r2SCAN+rVV10 run on In2GeSTe2 (#156) finished: calculated E_g = 0.00 eV
HSE run on MgBe2ZnS4 (#111) finished: calculated E_g = 4.23 eV
MS-PBEl run on Y5SbBi4 (#71) finished: calculated E_g = 0.00 eV
HSE run on Ra2AuInO4 (P4/mmm) finished: calculated E_g = 2.72 eV
OFR2 run on Cs5H3F2 (C2/m), -2.4% biaxial strain in the (001) plane finished: calculated E_g = 2.95 eV
GLLB-SC run on Cd2Ge2P3As (#5) finished: calculated E_g = 1.13 eV
HISS run on Mg4CuZn (#97) finished: calculated E_g = 0.00 eV
LAK run on IrSbSe (#198), at the lattice parameters of IrSbS finished: calculated E_g = 1.72 eV
HSE run on Sc2GaAl (Fm-3m) finished: calculated E_g = 0.00 eV
HSE03+SOC run on Hf2CrIn (#123), +0.8% uniaxial strain parallel to [100] finished: calculated E_g = 0.00 eV
HSE12s+SOC run on Mo2Ag2Cu (#107) finished: calculated E_g = 0.00 eV
HSE run on Cs3SeO4H (P-43m) finished: calculated E_g = 3.17 eV
SCAN+rVV10 run on Ti2Sn3S7Se3 (P3m1), -1.5% uniaxial strain along [11-20] (remark: doubtful: the cells may differ in a second way, such as a distortion that only some of them made, so their differences needn't come from the stated change) finished: calculated E_g = 0.35 eV
DFT-LDA run on In2GeBi2 (C2/m) finished: calculated E_g = 0.00 eV
HSE12s run on HfSSe (#156), -4.5% biaxial strain parallel to (0001), zero out-of-plane strain finished: calculated E_g = 0.56 eV
HSE run on Pd6Ge2Si (P-6) finished: calculated E_g = 0.00 eV
HSE06+D3(BJ) run on HfVSe3Te (#156) finished: calculated E_g = 0.00 eV
AM05 run on Sc2S3 (#148), at 1.5 GPa finished: calculated E_g = 1.28 eV [experiment: Sc2S3 (Fddd) at ambient pressure: band gap 2.8 eV]
OFR2 run on RhPt (R-3m) finished: calculated E_g = 0.00 eV
HSE run on RbScGeBr5Cl (P1) finished: calculated E_g = 3.93 eV
PBEsol+SOC run on Ir2CdAl (#123) finished: calculated E_g = 0.00 eV
AM05 run on ordered W0.25Mo0.75C (#25) finished: calculated E_g = 0.00 eV
HISS+SOC run on MgLaAgSi2 (#22) finished: calculated E_g = 0.00 eV
DD-r2SCANH run on LiZn2AlO4 (#121) finished: calculated E_g = 5.93 eV